| Crystal | Space group | System | Functional | Remark | Result |
|---|---|---|---|---|---|
| IrHfSi$_2$ | Pmma, no. 51 | - | DFT (PBE) | - | density of states within about 0.2 eV of the Fermi level 0.549 states/eV per atom |
| VTaN$_2$ | Imm2, no. 44 | -4.5% uniaxial strain along [010], other dimensions held | DFT (PBE) | doubtful | density of states within about 0.2 eV of the Fermi level 0.129 states/eV per atom |
| HfCuN$_2$ | P3m1, no. 156 | - | DFT (PBE) | - | density of states within about 0.2 eV of the Fermi level 0.883 states/eV per atom; mean Fermi velocity 2.439 10⁵ m/s; shear modulus (Hill average) 64.78 GPa; Young's modulus (Hill average) 173.8 GPa; elastic constant C11 318.5 GPa; elastic constant C12 143.1 GPa |
| NiSi2 | I4/mmm | - | DFT-LDA | - | density of states within about 0.2 eV of the Fermi level 0.517 states/eV per atom; mean Fermi velocity 6.409 10⁵ m/s; energy relative to the fluorite structure 404.6 meV/atom |
| bcc silver | - | - | LDA (VWN) | - | density of states within about 0.2 eV of the Fermi level 0.286 states/eV per atom; mean Fermi velocity 13.65 10⁵ m/s |
| Co$_6$NbTa | P$\bar{6}$m2, no. 187 | +2.4% biaxial strain in the (0001) plane, other dimensions held | DFT (PBE) | - | density of states within about 0.2 eV of the Fermi level 1.033 states/eV per atom |
| InMg$_5$ | P$\bar{6}$2m, no. 189 | -1.5% uniaxial strain along [0001] | DFT (PBE) | doubtful | density of states within about 0.2 eV of the Fermi level 0.425 states/eV per atom |
| Ca$_2$Hg$_2$AsSb | P4mm, no. 99 | - | DFT (PBE) | - | density of states within about 0.2 eV of the Fermi level 0.135 states/eV per atom |
| Co$_3$Ir | R$\bar{3}$m, no. 166 | - | AM05 | - | density of states within about 0.2 eV of the Fermi level 1.240 states/eV per atom; mean Fermi velocity 2.860 10⁵ m/s; spin polarisation near the Fermi level -42.64 %; largest spin moment on one atom 1.840 μB |
| Si2GeSn | P3m1 | - | revPBE | - | density of states within about 0.2 eV of the Fermi level 0.091 states/eV per atom |
| GeInSbS4 | I-4m2 | - | DFT-LDA | doubtful | density of states within about 0.2 eV of the Fermi level 0.099 states/eV per atom |
| Co3Ni3Cd2C2 | P4mm | +1% biaxial strain in the (110) plane | DFT-LDA | - | density of states within about 0.2 eV of the Fermi level 0.744 states/eV per atom; largest spin moment on one atom 0.001 μB |
| zirconium nitride (ZrN) | Fm$\bar{3}$m, no. 225 | on the lattice of NbN | DFT (PBE) | - | density of states within about 0.2 eV of the Fermi level 0.295 states/eV per atom |
| CrMoW$_2$C$_4$ | Pmm2, no. 25 | - | LAK | - | density of states within about 0.2 eV of the Fermi level 0.190 states/eV per atom |
| Zn2SbBr | R3m | - | PBE+D3(BJ) | - | density of states within about 0.2 eV of the Fermi level 0.142 states/eV per atom |
| V$_2$TiZrSi$_4$ | Pmmm, no. 47 | - | optB88-vdW | - | density of states within about 0.2 eV of the Fermi level 0.577 states/eV per atom |